Calculations on the reaction Ru(tmm)(CO)3 → C7H5O3Ru* + H* (by C-H scission; Ru(tmm)(CO)3 = tricarbonyl(trimethylenemethane)ruthenium) at a full inhibitor layer of ethanethiol (bound by EtSH → C2H5S* + ½ H2; 6.3 per nm²) on clean (0001) surface of ruthenium (simulation cell cross-section 1.57 nm²) with r2SCAN+rVV10 (remark: the inhibitors move aside, over an unknown barrier) yield a Bader charge on the reacting Ru atom in the transition state of 0.13 e, a Bader charge on the reacting C atom in the transition state of -0.29 e and a Bader charge on the reacting H atom in the transition state of -0.05 e.

With r2SCAN+rVV10, we obtain for the reaction MoCl5 → MoCl4* + Cl* at a full inhibitor layer of (dimethylamino)trimethylsilane (bound by SiMe3(NMe2) + H* → SiC3H9* + C2H7N; 2.5 per nm²), less one molecule per cell, on OH-terminated disordered RuO₂ layer on Ru(0001) at 3.8 OH/nm², modelling native ruthenium oxide (simulation cell cross-section 1.57 nm²) (remark: one patch of a glass that a learned potential made) a Bader charge on the reacting Ru atom in the transition state of 1.53 e, a Bader charge on the reacting Mo atom in the transition state of 2.26 e and a Bader charge on the reacting Cl atom in the transition state of -0.45 e.